First-principles data

We ran DFT (PBEsol) on hexagonal C2PSeTi4 in P-6m2 and found that its lowest optical phonon at the zone centre (negative if imaginary) is 151.5 cm⁻¹.
When tetragonal Co4Ga3Ge in P4/mmm is calculated with PET-OMat-S (machine-learned potential), the lowest optical phonon at the zone centre (negative if imaginary) is 72.89 cm⁻¹.
We ran PET-MAD-S 1.6 (machine-learned potential) on monoclinic Ba4Br4Ge in C2/m and found that its lowest optical phonon at the zone centre (negative if imaginary) is 35.44 cm⁻¹.
When trigonal C4Hf2SiZr in P3m1 is calculated with PET-OMat-S (machine-learned potential), the lowest optical phonon at the zone centre (negative if imaginary) is 58.59 cm⁻¹.